Computed values

| crystal | system | method | remark | result | experimental value |
|---|---|---|---|---|---|
| Ru(0001) surface with a 1/4 ML p(2×2) oxygen adlayer in hcp hollow sites | C atom (bonded to 2 H and 2 C; one of 2 alike) of intact adsorbed trimethyl(pyrrolidino)silane, θ = 0.99 nm⁻² | r2SCAN ΔSCF on r2SCAN+rVV10 geometries | not checked against measurements | core-level C 1s binding-energy shift (relative to C bonded to 2 H and 2 C in gaseous SiMe3(NC4H8), after adding the adsorbate-free surface's work function) -0.60 eV; initial-state part of the C 1s shift (relative to C bonded to 2 H and 2 C in gaseous SiMe3(NC4H8), after adding the adsorbate-free surface's work function) 1.16 eV; final-state (screening) part of the C 1s shift (relative to C bonded to 2 H and 2 C in gaseous SiMe3(NC4H8), after adding the adsorbate-free surface's work function) -1.76 eV | - |
| gaseous SiCl2(OH2) | name: aquadichlorosilicon | ωB97M-V without VV10//ωB97X-D3(BJ) | - | magnitude of the dipole moment 3.13 D | - |
| free-standing HfO2 slab (parent phase: polar orthorhombic Pca21, orientation: (010), cation layers: 6) | polar axis along c, 1 HF adsorbed on each surface per 26 Å² cell | r2SCAN+rVV10 | not checked against measurements; sensitive to the arrangement of H; the k-mesh can miss a band edge | Eea relative to the bulk conduction-band edge (mean of both sides) 3.29 eV | - |
| P-doped silica glass (PSG, atomic P/Si = 1/8, Si32P4O74 supercell) | reaction Si-O + H2 → Si-H + H-O of one molecule with one Si-O bond, one bond chosen as representative, 1.63 Å long, coordination 4 O at the attacked Si and 2 Si at the leaving O, angle at that O 130° | PBE0-D3(BJ) on r2SCAN+rVV10 geometries | not checked against measurements; the glass is a bond-switching model | initial-state energy (molecule next to the bond) referenced to the free gas and the bare glass -0.14 eV | - |
| non-crystalline Ga-Zn oxide of metal composition Ga:Zn = 1:1 | H atom (neighbours Zn at 1.78 Å (which has 3 O), Zn at 1.80 Å (3 O); nearest O at 2.45 and 2.48 Å; H at 1.52 Å) at an O vacancy holding two H (charge +1; as two H on metals; the missing O was bonded to 2 Ga and 1 Zn; nearest metals Ga at 2.0 Å, Zn at 2.0 Å, Ga at 2.4 Å, Zn at 3.1 Å and Ga at 3.2 Å) | HSE06 on r2SCAN geometries | a learned potential made the glass; the structure isn't a minimum in HSE06; this form is never the stable one in HSE06 | ¹H Fermi contact hyperfine coupling 472 MHz; ¹H HFCC (smallest-magnitude principal component) 464 MHz; ¹H hyperfine interaction along the principal axis of second-strongest coupling 466 MHz; ¹H hyperfine coupling tensor principal component (largest in magnitude) 484 MHz | - |
| amorphous oxide with a metal composition of In:Ga:Zn = 3:1:2 | O atom (bonded to 1 Ga and 2 Zn; 2.82 Å from the defect) at an O vacancy holding two H (charge 0; as two H on metals; the missing O was bonded to 2 In, 1 Ga and 1 Zn; nearest metals In at 2.1 Å, In at 2.1 Å, Ga at 2.3 Å, Zn at 2.8 Å and Ga at 3.3 Å) | DFT-r2SCAN | not checked against measurements; a learned potential made the glass; includes a lasting rearrangement of the glass; with the core hole its sign may differ | O 1s binding energy shift in the initial-state approximation, relative to the O mean in the pristine film -0.30 eV; initial-state ΔBE(O 1s) vs. the same atom without the defect 0.38 eV | - |
| rubidium-intercalated graphite (RbC8) | r2SCAN-optimized geometry with lattice parameters a < b < c | DFT-HSE06 | - | ballistic conductance per unit area across the (001) plane 0.0730 ×10¹⁵ S/m²; ballistic conductance per unit area across the (100) plane 0.416 ×10¹⁵ S/m²; ballistic conductance per unit area across the (010) plane 0.399 ×10¹⁵ S/m²; ballistic conductance per unit area across the (110) plane 0.398 ×10¹⁵ S/m²; ballistic conductance per unit area across the (101) plane 0.408 ×10¹⁵ S/m²; ballistic conductance per unit area across the (011) plane 0.375 ×10¹⁵ S/m² | - |
| W_6 adsorbed on NH-for-N substituted TiN(111) (the next N layer fully replaced by NH) | putative global minimum, unreacted with the surface | DFT-PBEsol | the same calculation in r2SCAN+rVV10 missed its lab check; a larger cell may hold a lower, longer shape; rests on an intact structure that is metastable against reacting with the surface; an idealized termination | cluster binding energy per atom vs. separated adatoms on the surface (positive = bound) 0.90 eV; detachment energy of one atom to an isolated adatom 1.50 eV; formation energy per metal atom (reference: bulk metal) 2.76 eV; cohesive energy per atom of the adsorbed cluster, including its bonding to the surface, vs. free atoms (positive = bound) 6.39 eV; reaction energy for dissociation into adsorbed fragments of 4 and 2 atoms 0.77 eV; reaction energy for dissociation into adsorbed fragments of 3 and 3 atoms 2.63 eV | - |
| a-SiO2 with a surface OH coverage of 4.1 per nm² | reaction [C2H2N3]* + HfCp(NMe2)3 → NMe2* + [C2H2N3]Hf(C5H5)(NMe2)2 (HfCp(NMe2)3 = (cyclopentadienyl)tris(dimethylamido)hafnium) at a full inhibitor layer of 1,2,4-triazole (bound by triazole + OH* → C2H2N3* + H2O; 3.4 per nm²), simulation cell cross-section 1.45 nm² | ωB97M-V//r2SCAN+rVV10 | not checked against measurements; one patch of a glass that a learned potential made; the by-product is still bonded; the slab has a lower form | ΔE (separated reactants → intermediate with by-product still attached) -1.35 eV | - |
| low-density amorphous InGaZnO4 (5.53 g/cm³) | Zn atom (with a share of the trapped electrons; neighbours O at 1.94, 1.99 and 1.99 Å; nearest metal Ga at 2.55 Å; 1.75 Å from the defect) at an O vacancy (charge 0; the missing O was bonded to 1 In, 1 Ga and 2 Zn; nearest metals Ga at 1.6 Å, Zn at 1.8 Å, In at 2.2 Å, Zn at 2.6 Å and Ga at 3.5 Å) | HSE06 ΔSCF on r2SCAN geometries | not checked against measurements; a learned potential made the glass | core-electron binding energy shift ΔCEBE of Zn 2p from the Zn mean in the defect-free film -0.21 eV | - |
| the reaction CHNH* → CH* + NH* on N-terminated ε-TaN(10-11) | - | r2SCAN+rVV10//rev-vdW-DF2 | the same calculation in rev-vdW-DF2 missed its lab check | barrier height from the adsorbed reactant to the transition state 1.78 eV | - |
| the gas-phase dissociation Nb(NEt2)3⁺ (rearranged) → Nb(NEt2)2 + NEt2⁺ (rearranged) | - | ωB97M-V//ωB97X-D3(BJ) | not checked against measurements | ΔE_diss(0 K) 3.54 eV | - |
| Gd-Nb co-doped m-ZrO2 (P21/c), 6.25 cat% Gd and 6.25 cat% Nb | unstressed, disorder represented by a single Zr28Gd2Nb2O64 quasirandom cell | HSE06 on r2SCAN+rVV10 geometries | not checked against measurements; 4f levels left out | computed band gap Eg (counting any defect levels) 4.6 eV | - |
| surface reaction Si3H8(a) → SiH3SiHSiH3(a) + H(a) on the Si termination of hexagonal MoSi2(10-11) | - | rev-vdW-DF2 | not checked against measurements | reaction energy at infinite separation of the adsorbed species -1.16 eV | - |
| amorphous Si3N4 surface with 4.3 NH2 nm⁻² and 4.3 NH nm⁻² | reaction [C2F3O2]* + Ru(tmm)(CO)3 → [C2F3O2]Ru(tmm)(CO)2* + CO (Ru(tmm)(CO)3 = tricarbonyl(trimethylenemethane)ruthenium) at a full inhibitor layer of CF3COOH (bound by CF3COOH + NH2* → C2O2F3* + NH3; 3.4 per nm²), less one molecule per cell,, at a gas pressure of 10 Pa, in a 1.16 nm² simulation cell | transition-state theory on HSE06-D3(BJ)//r2SCAN+rVV10 | not checked against measurements; an unconfirmed saddle; its edge-sharing tetrahedra may be unusually reactive; one patch of a glass that a learned potential made; the slab has a lower form; with estimated vibrations | log10 of the surface reaction rate constant relative to the adsorbed state, k in s⁻¹, T = 250 °C -4.3 | - |
| electron-impact fragmentation of C3H8 gas into the positive ion C2H5⁺ and the negative ion CH3⁻ | parent molecule: propane | CCSD(T)//ωB97X-D3(BJ) | not checked against measurements | 0 K thermochemical threshold energy 11.78 eV | - |
| clean RuAl(110) surface | surface Ru atom (bonded to 6 Al and 4 Ru, and to Si and I of the adsorbate; 0.2 Å above the adsorbate-free surface's top heavy atom) beside reacted SiH2I2 (split into SiH (on Ru), H (on Ru), I (on Ru) and I (on Al and Ru)), θ = 1.00 nm⁻² | RPBE ΔSCF on r2SCAN+rVV10 geometries | its lab check passed, but had no case like this; other products may be lower | Ru 3d5/2 relative binding energy (substrate line set to zero) 0.40 eV | - |
| splitting of Ge(SH)3⁺ in vacuum into neutral Ge(SH)2 and the SH cation | - | ωB97M-V//ωB97X-D3(BJ) | not checked against measurements | ΔE_diss(0 K) 4.68 eV | - |
| (2×1) structure of the clean Si0.25Ge0.75(001) surface | reaction GeH4(g) → GeH3* + H* (dissociative adsorption) at the two atoms of one dimer (bare Si and bare Si), periodic surface cell, 2.51 nm² | RPBE//r2SCAN+rVV10 | r2SCAN+rVV10 missed its lab check on barriers; one random arrangement of the alloy | forward reaction barrier from the adsorbed state 0.37 eV; TS energy vs. separated reactants 0.40 eV; activation energy of the reverse reaction 2.11 eV | - |
| non-crystalline In-Ga oxide of metal composition In:Ga = 3:1 | Ga atom (bonded to 4 O; to 5 O without the defect; 3.62 Å from the defect) at an O vacancy (charge 0; the missing O was bonded to 4 In; nearest metals In at 1.8 Å, In at 2.2 Å, In at 2.3 Å, In at 2.4 Å and Ga at 3.6 Å) | LAK on r2SCAN geometries | such values missed their lab check; a learned potential made the glass | ⁷¹Ga QCC (C_Q) 18.3 MHz | - |
| B2 NiAl | - | RPBE | - | length of lattice vector a 2.9167 Å | a = 2.88 Å (CsCl type, 298 K) |
| HfO2/SiO2 dielectric stack on the (001) surface of Si0.75Ge0.25 constrained in plane to the Si lattice constant | Si atom (bonded to 1 H at 1.50 Å, 2 O at 1.63 to 1.64 Å and 1 Ge at 2.43 Å; bonded to the added H; 0.4 Å into the amorphous SiO2 from the Si0.75Ge0.25/SiO2 interface at the channel's upper face) at interstitial H (charge -1; 1.4 Å into the amorphous SiO2 from the Si0.75Ge0.25/SiO2 interface at the channel's upper face) in a stack | r2SCAN ΔSCF on HSE06 geometries | atoms' shifts narrowly missed their lab check; one small model of the interface; the alloy is an ordered stand-in; the frozen core made Si's shifts 12% too large in test molecules; includes this model's interface dipole | Si 2p XPS chemical shift relative to the average binding energy inside defect-free Si0.75Ge0.25 1.69 eV | - |
| gas-phase abstraction Rh(EtCp)(chd) + H → Rh(cyclo[C(CHCH3)CHCHCHCH])(chd) + H2 | chd: 1,3-cyclohexadiene | ωB97M-V//ωB97X-D3(BJ) | - | κ_Eckart (highest TS, 100 °C) 3.2; κ_Eckart (highest TS, 200 °C) 2.1; κ_Eckart (highest TS, 300 °C) 1.6; κ_Eckart (highest TS, 400 °C) 1.4 | - |
| non-crystalline In-Ga oxide of metal composition In:Ga = 1:5 | O atom (neighbours Ga at 1.82 Å (which has 3 O), In at 2.14 Å (5 O), In at 2.20 Å (5 O), Ga at 2.34 Å (5 O); 3.16 Å from the defect) at an O vacancy (charge +1; the missing O was bonded to 1 In and 2 Ga; nearest metals Ga at 1.7 Å, In at 1.9 Å, Ga at 2.3 Å, Ga at 3.2 Å and Ga at 3.4 Å) | HSE06 on r2SCAN geometries | not checked against measurements; a learned potential made the glass; this form is never the stable one in HSE06 | oxygen-17 isotropic hyperfine coupling (HFC) -36.0 MHz; smallest-magnitude principal component of the oxygen-17 hyperfine interaction -24.4 MHz; ¹⁷O hyperfine principal value (intermediate in magnitude) -24.8 MHz; principal ¹⁷O HFCC (largest in magnitude) -58.9 MHz | - |